DFT results

* Si in Fd-3m, no. 227, ruthenium interstitial at the 90° Shockley partial, Burgers vector 1/6⟨112⟩, line along ⟨110⟩, glide plane (111), core structure: glide set, with the double-period reconstruction, one defect per 15.4 Å of line: HSE06 on r²SCAN geometries (remark: the same calculation in r2SCAN missed its lab check) binding energy to the dislocation (positive if they attract, Fermi level 0.09 eV above the valence band) 0.68 eV, binding energy to the dislocation (positive if they attract, Fermi level 0.97 eV above the valence band) 0.68 eV